Task: estimate the scalar-relativistic r2SCAN result for a pair of neutral V and Te atoms in vacuum (lowest electronic state found, unrestricted calculation) (remark: spin-contaminated, so the true ground state's may differ).
Answer: net number of unpaired spins (0.3 Å apart) 1 and net number of unpaired spins (2.2 Å apart) 3

Q: What does r²SCAN give for an O atom (neighbours Ga at 1.87 Å (which has 4 O), Zn at 1.89 Å (4 O), Zn at 1.96 Å (3 O); 2.84 Å from the defect) at an O vacancy (charge +1; the missing O was bonded to 1 In and 2 Zn; nearest metals Zn at 1.8 Å, In at 1.9 Å, Zn at 1.9 Å, Zn at 2.9 Å and In at 3.0 Å) in amorphous In-Ga-Zn oxide (In:Ga:Zn = 1:1:4) (remark: a learned potential made the glass; this form is never the stable one in HSE06)?
A: The net s spin on the atom (in its PAW sphere) is 0.003 electrons and the net p spin on the atom (in its PAW sphere) is 0.062 electrons.

Task: estimate the ωB97X-D3(BJ) result for gaseous MoCpCl(CO)3⁻ (doublet, anion of: tricarbonylchloro(cyclopentadienyl)molybdenum).
Answer: Hirshfeld charge on the Mo atom 0.35 e, Hirshfeld charge on the cyclopentadienyl ligand -0.29 e, Hirshfeld charge on the Cl atom -0.47 e, least positive Hirshfeld charge on one carbonyl ligand -0.24 e, most positive Hirshfeld charge on one carbonyl ligand -0.17 e and Hirshfeld spin population on the Mo atom 0.37

Task: estimate the DD-r2SCAN result for Mg_Si-H_i in quartz (silicon(IV) oxide) (space group P3221, #154) (spin state with total moment 1 μB for defect charge -2 and 0 μB for defect charge -3) (remark: one charge is never the lowest (negative U); the pair isn't bound at some charges; an unsure charge correction; such values missed their lab check).
Answer: relaxation energy (charge -2, from the geometry of charge -3) 3.60 eV and relaxation energy (charge -3, from the geometry of charge -2) 3.24 eV

Task: estimate the DFT-LDA result for rutile TiO2 with 1 Ge for Ti in 8 formula units ((110) film clamped to the lattice of MoO2, space group Cm, the ideal rutile cell's axes a ≤ b) (remark: the same calculation in r2SCAN+rVV10 missed its lab check; for one orientation of the dopants; the cell is polar, so this may be a frozen ferroelectric's response; r2SCAN+rVV10 missed a lab check of how strain shifts anatase's soft mode; undoped rutile TiO2 comes out much too soft).
Answer: soft-mode frequency along a 129 cm-1, soft-mode frequency along b 129 cm-1, soft-mode frequency along c 146 cm-1, soft-mode share of the ionic permittivity along a 0.14, soft-mode share of the ionic permittivity along b 0.14 and soft-mode share of the ionic permittivity along c 0.23

Task: estimate the r2SCAN-D4/SMD//B3LYP-D4 result for the Si(NH2)2F-NHSiH3 + NH4⁺/HF2⁻ reaction in water (Si–N cleavage, silicon nitride cluster model) (3 additional explicit water molecules, 1 M preassociated etchant, alternative associative pathway, not the lowest path found) (remark: this method missed its lab check; ωB97M-V's Si-N barriers are far below those from measured etch rates).
Answer: Gibbs energy barrier at 25 °C (largest rise from the reactants or any minimum reached first) 37.5 kJ/mol

Task: estimate the scalar-relativistic r2SCAN result for an isolated pair of neutral Tc and Cs atoms (lowest electronic state found, spin-unrestricted).
Answer: expectation value of S² (0.8 Å apart) 0.00, expectation value of S² (0.9 Å apart) 0.00, expectation value of S² (1 Å apart) 0.00, expectation value of S² (1.1 Å apart) 0.00, expectation value of S² (1.2 Å apart) 0.00 and expectation value of S² (1.3 Å apart) 2.01

Q: What does RPBE//rev-vdW-DF2 give for surface decomposition of SiH2CH3* to SiHCH3* + H* on the Si termination of tetragonal-phase MoSi2(112) (remark: not checked against measurements)?
A: The reaction energy (each species adsorbed separately) is -0.14 eV.

Q: What does HSE give for C_Si-O_i in 4H-carborundum (ground-state structure at each charge state q) (remark: not checked against measurements)?
A: The relaxation volume (charge 0) is -1.0 Å³, the slope of the formation energy with tensile biaxial strain in the (001) plane (charge 0) is 223 meV/%, the slope of the formation energy with tensile strain under uniaxial stress along [100] (charge 0, minimum over orientations) is 63 meV/% and the slope of the formation energy with tensile strain under uniaxial stress along [100] (charge 0, maximum over orientations) is 122 meV/%.

Q: What does transition-state theory on ωB97M-V//r2SCAN+rVV10 give for the reaction H* + H* → H2(g) (recombinative desorption) with one atom from each of two neighbouring top atoms that aren't dimerised (SiH-H and SiH-H) on H-covered Si(001)-2×1, strained by +3.0% in its plane (2.51 nm² cell) (remark: r2SCAN+rVV10 missed its lab check on barriers; a lower path may exist)?
A: The log10 of the rate constant of crossing the barrier in s⁻¹ (400 °C) is -7.6, the log10 of the rate constant of crossing the barrier in s⁻¹ (600 °C) is -2.3, the log10 of the rate constant of crossing the barrier in s⁻¹ (800 °C) is 1.0 and the log10 of the rate constant of crossing the barrier in s⁻¹ (1000 °C) is 3.3.

Q: What does LAK on r2SCAN geometries give for an O atom (bonded to 1 In and 2 Ga; 2.63 Å from the defect) at an O vacancy (charge 0; the missing O was bonded to 1 In, 2 Ga and 1 Zn; nearest metals Ga at 1.6 Å, In at 2.1 Å, Ga at 2.2 Å, Zn at 2.5 Å and Ga at 2.9 Å) in amorphous InGaZnO4 of low density (4.75 g/cm³) (remark: such values missed their lab check; a learned potential made the glass)?
A: The quadrupole coupling C_Q of ¹⁷O is 4.90 MHz.

Q: What does B2GP-PLYP-D3(BJ)//ωB97X-D3(BJ) give for the gas-phase dissociative electron attachment e⁻ + MoCl4(NEtMe) → MoCl4 + NEtMe⁻ (remark: not checked against measurements)?
A: The thermochemical threshold energy at 0 K is 1.55 eV.

Q: What does RPBE on rev-vdW-DF2 geometries give for Mn adatom on free-standing O-doped 1H-TaS2 monolayer (one upper-face S replaced by O) (remark: the same calculation in r2SCAN+rVV10 missed its lab check)?
A: The binding energy (at its deepest site, against the free atom, positive if bound) is 3.11 eV, the energy relative to the free atom (at the transition state for passing through) is -0.10 eV, the energy relative to an adatom on the pristine sheet (at its deepest site) is -0.12 eV and the energy relative to an adatom on the pristine sheet (at the transition state for passing through) is 2.89 eV.

Q: What does optB88-vdW//rev-vdW-DF2 give for OH on Ir(111) (cell cross-section 1.03 nm^2) (remark: lies above a mixture of thinner and denser layers in rev-vdW-DF2)?
A: The mean formation energy per adsorbate (5.8 per nm², against H2O(g) and H2(g)) is -0.07 eV, the mean formation energy per adsorbate (7.8 per nm², against H2O(g) and H2(g)) is -0.04 eV, the mean formation energy per adsorbate (11.6 per nm², against H2O(g) and H2(g)) is -0.07 eV and the mean formation energy per adsorbate (13.6 per nm², against H2O(g) and H2(g)) is -0.08 eV.

Task: estimate the DLPNO-CCSD(T)/CBS//B3LYP-D4 plus ωB97M-V/SMD solvation result for the aqueous cleavage of the Si-Si bond of SiH(OSiH3)(SiH3)-SiH3 (a cluster model of silicon's native oxide) by water (model with 3 extra explicit waters, reacting associatively in pure water) (remark: this method missed its lab check).
Answer: Gibbs energy barrier at 25 °C (largest rise from the reactants or any minimum reached first) 122.4 kJ/mol and log10 of the Eyring rate per bond in s⁻¹ (25 °C, in pure water) -8.7

Q: What does BEEF-vdW on rev-vdW-DF2 geometries give for an ordered monolayer of the thiol C8H18S (R-SH → RS* + H*, R = octyl, H* on a surface anion) on clean monoclinic ZrO2(-111) (Γ = 2.25 molecules nm⁻², 1/cell) (remark: this kind of calculation missed its lab check; such changes were mostly too negative)?
A: The change in work function on coating (the step in the vacuum level, with no band bending) is -0.69 eV.